DFT results

Calculations on ZnMnFe4O8 [F-43m] with HSE yield a net magnetization of 1.07 Bohr magnetons per atom. Measurements on Mn0.5Zn0.5Fe2O4 (alloy, spinel, Fd-3m) find a saturation moment per atom of 1 μB.
Calculations on YHg8Cd7O16 [C2/m] with HSE yield a net magnetization of 0.00 Bohr magnetons per atom.
Calculations on Al5Mg3Sr4 [#194] with r2SCAN+rVV10 yield a net magnetization of 0.00 Bohr magnetons per atom.
Calculations on Cu3PS2Se2 [#31] with HSE yield a net magnetization of 0.00 Bohr magnetons per atom.
With r²SCAN, we obtain for Nb2N [P-3m1] a net magnetization of 0.00 Bohr magnetons per atom.
With r²SCAN, we obtain for C3Ta2Ti2 [#12] a net magnetization of 0.00 Bohr magnetons per atom.
With HSE, we obtain for BaO6W2 [#63] a net magnetization of 0.11 Bohr magnetons per atom.
With r2SCAN+rVV10, we obtain for Ge3Sc4 [#220] a net magnetization of 0.00 Bohr magnetons per atom.
Calculations on GaS3Sc4 [#139] with r2SCAN+rVV10 yield a net magnetization of 0.00 Bohr magnetons per atom.
Calculations on InNiSc [#51] with r²SCAN yield a net magnetization of 0.00 Bohr magnetons per atom.
Calculations on I2La2Te [#166] with r2SCAN+D4 yield a net magnetization of 0.00 Bohr magnetons per atom.
Calculations on Cl18KNb6SrTl [#146] with HSE yield a net magnetization of 0.00 Bohr magnetons per atom.
With r²SCAN, we obtain for Ag2GeS4Sr [#121] a net magnetization of 0.00 Bohr magnetons per atom.
Calculations on BaPd2Se4 [#11] with r²SCAN yield a net magnetization of 0.00 Bohr magnetons per atom.
Calculations on Ca4Ta6O19 [I23] with r2SCAN+rVV10 yield a net magnetization of 0.00 Bohr magnetons per atom.
Calculations on Gd3Sb5O12 [I-43m] with r²SCAN (remark: the magnetic order is undecided) yield a net magnetization of 0.35 Bohr magnetons per atom.
Calculations on In3Y5 [#193] with r2SCAN+rVV10 (remark: the magnetic order is undecided) yield a net magnetization of 0.00 Bohr magnetons per atom.
With GGA-PBEsol, we obtain for Cd8CoTe32Zn23 [#111] a net magnetization of 0.00 Bohr magnetons per atom.
With r²SCAN, we obtain for In31NbS32 [#8] (remark: the magnetic order is undecided) a net magnetization of 0.03 Bohr magnetons per atom.
Calculations on K2O17Ti8 [#12] with r2SCAN+U yield a net magnetization of 0.00 Bohr magnetons per atom.
Calculations on CuGaHg2Te4 [#121] with r2SCAN+rVV10 yield a net magnetization of 0.00 Bohr magnetons per atom.
With r²SCAN, we obtain for Mg2Nb2O7 [C2/m] a net magnetization of 0.00 Bohr magnetons per atom.
Calculations on BeCaO2 [#19] with HSE yield a net magnetization of 0.00 Bohr magnetons per atom.
With r2SCAN+rVV10, we obtain for SrErAuTe3 [Cmcm] (remark: 4f moments left out) a net magnetization of 0.00 Bohr magnetons per atom.